Computed values

gaseous CoI⁻, quartet, anion of: cobalt monoiodide; ωB97X-D3(BJ) (remark: a ground state's spin is unsure); Hirshfeld charge on Co: -0.48 e; Hirshfeld charge on I: -0.52 e; Hirshfeld spin on Co: 2.89; Hirshfeld spin on I: 0.11
gaseous CoF2⁻, triplet, anion of: cobalt difluoride; ωB97X-D3(BJ); Hirshfeld charge on Co: -0.13 e; Hirshfeld partial charge on each fluorine atom: -0.44 e; Hirshfeld spin on Co: 1.91; Hirshfeld atomic spin population of each F: 0.05
gaseous CoI, name: cobalt monoiodide; ωB97X-D3(BJ); Hirshfeld charge on Co: 0.26 e; Hirshfeld charge on I: -0.26 e; Hirshfeld spin on Co: 1.96; Hirshfeld spin on I: 0.04
gaseous CoCp(C2H4)2, name: (cyclopentadienyl)bis(ethylene)cobalt; ωB97X-D3(BJ); Hirshfeld charge on Co: 0.09 e; total Hirshfeld charge of the cyclopentadienyl group: 0.02 e; Hirshfeld charge on each ethylene ligand: -0.05 e
gaseous CoH⁺, quartet, cation of: cobalt monohydride; ωB97X-D3(BJ); Hirshfeld charge on Co: 0.99 e; Hirshfeld charge on H: 0.01 e; Hirshfeld spin on Co: 2.89; Hirshfeld spin on H: 0.11
gaseous Co(CO)(NO)(NCMe)⁺, doublet, cation of: (acetonitrile)(carbonyl)(nitrosyl)cobalt; ωB97X-D3(BJ); Hirshfeld charge on Co: 0.36 e; net Hirshfeld charge on coordinated CO: 0.18 e; Hirshfeld charge on the nitrosyl ligand: 0.14 e; Hirshfeld charge on the acetonitrile ligand: 0.31 e; Hirshfeld spin on Co: 1.84; Hirshfeld spin population on the carbonyl ligand: 0.00
gaseous Co(OH)2⁺, quintet, cation of: dihydroxocobalt; ωB97X-D3(BJ); Hirshfeld charge on Co: 0.96 e; net charge of each hydroxo group from Hirshfeld population analysis: 0.02 e; Hirshfeld spin on Co: 3.05; Hirshfeld spin population per hydroxo ligand: 0.47
gaseous Co(OMe)⁺, quartet, cation of: methoxocobalt; ωB97X-D3(BJ); Hirshfeld charge on Co: 0.96 e; sum of Hirshfeld atomic charges over the OCH3 ligand: 0.04 e; Hirshfeld spin on Co: 2.54; Hirshfeld spin density on the methoxy group: 0.46
gaseous CoCl2(PMe3), name: dichloro(trimethylphosphine)cobalt; ωB97X-D3(BJ); Hirshfeld charge on Co: 0.27 e; Hirshfeld partial charge on each chlorine atom: -0.32 e; Hirshfeld charge on the trimethylphosphine ligand: 0.37 e; Hirshfeld spin on Co: 2.62; min. Hirshfeld spin on one Cl atom: 0.12; highest Hirshfeld spin population among the chlorine atoms: 0.14
gaseous CoCp⁻, quartet, anion of: (cyclopentadienyl)cobalt; ωB97X-D3(BJ) (remark: a structure keeps a stray imaginary mode); Hirshfeld charge on Co: -0.38 e; total Hirshfeld charge of the cyclopentadienyl group: -0.62 e; Hirshfeld spin on Co: 2.77; Hirshfeld spin population on the Cp ligand: 0.23
gaseous Co(OAc)⁻, quartet, rearranged, anion of: (acetato)cobalt; ωB97X-D3(BJ); Hirshfeld charge on Co: -0.38 e; Hirshfeld spin on Co: 2.93
gaseous CoCl2(py), name: dichloro(pyridine)cobalt; ωB97X-D3(BJ); Hirshfeld charge on Co: 0.36 e; Hirshfeld partial charge on each chlorine atom: -0.31 e; Hirshfeld charge on the pyridine ligand: 0.27 e; Hirshfeld spin on Co: 2.70; Hirshfeld atomic spin population of each Cl: 0.12; Hirshfeld spin population on the pyridine ligand: 0.07
gaseous Co(CO)4⁻, singlet, anion of: tetracarbonylcobalt; ωB97X-D3(BJ); Hirshfeld charge on Co: -0.20 e; stockholder (Hirshfeld) charge on each carbon monoxide ligand: -0.20 e
gaseous CoCl3⁺, quartet, rearranged, cation of: cobalt trichloride; ωB97X-D3(BJ); Hirshfeld charge on Co: 0.60 e; lowest Hirshfeld partial charge on any Cl atom: -0.10 e; maximum Cl partial atomic charge (Hirshfeld): 0.25 e; Hirshfeld spin on Co: 2.72; min. Hirshfeld spin on one Cl atom: 0.03; highest Hirshfeld spin population among the chlorine atoms: 0.21
gaseous Co(SiH3)(CO)3⁺, doublet, cation of: tricarbonyl(silyl)cobalt; ωB97X-D3(BJ); Hirshfeld charge on Co: 0.20 e; Hirshfeld (stockholder) charge q on the silyl ligand: 0.21 e; minimum Hirshfeld fragment charge of one carbonyl ligand: 0.19 e; max. signed Hirshfeld charge on one CO ligand: 0.22 e; Hirshfeld spin on Co: 1.15; spin population on the SiH3 fragment from Hirshfeld analysis: -0.09
gaseous Co(SiCl3)(CO)4, name: tetracarbonyl(trichlorosilyl)cobalt; ωB97X-D3(BJ); Hirshfeld charge on Co: -0.10 e; Hirshfeld charge on the trichlorosilyl ligand: -0.11 e; minimum Hirshfeld fragment charge of one carbonyl ligand: 0.04 e; max. signed Hirshfeld charge on one CO ligand: 0.08 e
gaseous CoCp(CO)(NH3)⁺, doublet, cation of: ammine(carbonyl)(cyclopentadienyl)cobalt; ωB97X-D3(BJ); Hirshfeld charge on Co: 0.19 e; total Hirshfeld charge of the cyclopentadienyl group: 0.30 e; net Hirshfeld charge on coordinated CO: 0.15 e; net Hirshfeld charge on coordinated NH₃: 0.36 e; Hirshfeld spin on Co: 0.97; Hirshfeld spin population on the Cp ligand: 0.02
gaseous CoI(CO)3, name: tricarbonyliodocobalt; ωB97X-D3(BJ) (remark: a ground state's spin is unsure); Hirshfeld charge on Co: 0.04 e; Hirshfeld charge on I: -0.27 e; stockholder (Hirshfeld) charge on each carbon monoxide ligand: 0.08 e; Hirshfeld spin on Co: 1.83; Hirshfeld spin on I: 0.16; Hirshfeld spin population on each CO ligand: 0.00
gaseous CoH(CO)⁺, quartet, cation of: carbonylhydridocobalt; ωB97X-D3(BJ) (remark: a ground state's spin is unsure); Hirshfeld charge on Co: 0.72 e; Hirshfeld charge on H: -0.03 e; net Hirshfeld charge on coordinated CO: 0.31 e; Hirshfeld spin on Co: 2.79; Hirshfeld spin on H: 0.16; Hirshfeld spin population on the carbonyl ligand: 0.05